Crystal; Symmetry; Method; Remark; Bulk modulus [GPa]
Sr5CaSeTe5; Cm; PET-MAD-S 1.6+D3(BJ) (machine-learned potential); -; 39
YGeBi; Cmcm; DFT-PBEsol; -; 69
Y2In4O9; Cm; SevenNet-l3i5 (machine-learned potential); -; 140
ScAgSnS4; Imma; MACE-MPA-0+D3(BJ) (machine-learned potential); -; 76
NbCoSi; F-43m; DFT-PBEsol; -; 210
Rb2IBrF2; Cmcm; SevenNet-l3i5 (machine-learned potential); -; 18
Ti2CoAl3; P63/mmc; DFT-HSE06; doubtful; 121
Y4NbN5; I4; PET-OMat-S (machine-learned potential); -; 174
Bi2STeI2; Pm; PET-OMat-S+D3(BJ) (machine-learned potential); -; 18
TaTiNb22; C2/m; DFT-PBEsol; -; 180
Hf2Ta2AlC3; P63/mmc; DFT-PBEsol; -; 218
Sb4TeSe3Br4; P3m1; rVV10; -; 27
Ti2NbIn; P4/mmm; DFT-PBEsol; -; 121
CdNb2O6; C2/m; DFT-PBEsol; -; 112
Mg2Zn3S2O3; P1; DFT-PBEsol; -; 101
Fe3Co5Pt; Imm2; PET-OMat-S (machine-learned potential); -; 157